According to DFT (PBEsol), the orthorhombic GaFeGe(010) surface [Fddd, orthorhombic] (4.3 Å film) has a net moment of 0.60 μB/atom.
At the DD-PBE0 level, a neutral Se interstitial in Ag3VSe4 [P-43m] (32-atom cell) shows a theoretical widest gap near the Fermi level of 1.239 eV and a theoretical gap between filled and empty levels of 1.239 eV.
At the OFR2 level, S(N) (site 2 of 2) in triclinic Sc3MgN [P1, triclinic] (1 in 6) shows a density of states within about 0.4 eV of the Fermi level of 0.914 states/eV per atom.
According to HISS, the tetragonal Ni2PtCo(100) surface [I-4m2, tetragonal] (7.2 Å film) has a theoretical band gap of 0.00 eV.